Calculated properties

HSE06 hybrid DFT run on CoPtNi3Al3 (space group P4mm, #99), neutral antisite nickel on the cobalt sublattice, 32-atom simulation cell finished: density of electronic states g(E) within roughly 0.4 eV on either side of the Fermi level = 0.366 states/eV per atom
r²SCAN+SOC run on Ti3TaMo8(001) surface (space group Immm, #71), 14.3 Å thick film (remark: doubtful: it includes the strain energy of another functional's geometry) finished: specific surface energy = 3.81 J/m²
HSE06 hybrid DFT run on PdCu3, (100) thin film, roughly 7 Å in thickness, outermost Cu sites occupied by Li finished: density of electronic states g(E) within roughly 0.2 eV on either side of the Fermi level = 0.277 states/eV per atom
DFT (PBEsol) run on Ca3TaN3 (space group Cmcm, #63) finished: effective mass of electrons = 0.69 m₀
r2SCAN meta-GGA run on Y6RhZn (space group C2/m, #12) finished: density of electronic states g(E) within roughly 0.4 eV on either side of the Fermi level = 1.164 states/eV per atom
r2SCAN meta-GGA run on Fe3Co4Si (space group I4/mmm, #139), neutral vacant iron site (8-fold site), 32-atom simulation cell finished: average displacement of first-nearest-neighbor atoms away from the defect site = 0.002 Å, maximum displacement of a host atom from its unrelaxed position = 0.052 Å
HSE06 hybrid DFT run on GaI2 (space group C2, #5), neutral vacant iodine site (site 2 of 2), supercell of 48 atoms, under iodine-rich conditions finished: formation enthalpy = 1.94 eV
HISS run on SbTe5 (space group P2/m, #10) finished: density of electronic states g(E) within roughly 0.4 eV on either side of the Fermi level = 0.348 states/eV per atom
DFT (PBEsol) run on Mo7RuN8 (space group P3m1), C substituting for N (site 4 of 4), 1 in 16 finished: substitution energy E_sub = 1.12 eV
DFT (PBEsol) run on MgSc2Ni (space group P4/mmm), (110) surface, 4.5 Å film finished: specific surface energy = 1.18 J/m²
r2SCAN meta-GGA run on SnGe2Si2 (space group C2/m, #12) finished: hole effective mass (harmonic mean over directions) = 0.115 m₀
SOGGA run on Ba3GeO (space group Pnma), (100) surface, 15.1 Å film finished: ionization potential (IP) = 1.72 eV
r²SCAN+rVV10 run on MgMnAu2(110) surface (space group Fm-3m, #225), 4.5 Å thick film finished: net spin moment = 1.13 μB per atom
DFT-LDA run on TaMoReSe6, free-standing 2D crystal finished: EA = 4.37 eV
WC run on CrMn2Si(110) surface (space group P4/mmm, #123), 7.9 Å thick film (remark: doubtful) finished: net spin moment = 0.20 μB per atom
AM05 run on UPb2TeO8 (space group P21/c, #14), neutral vacant oxygen site (site 4 of 4), 24-atom simulation cell finished: calculated maximum bandgap in the neighbourhood of the Fermi energy = 1.730 eV, calculated electronic gap between occupied and empty levels = 1.730 eV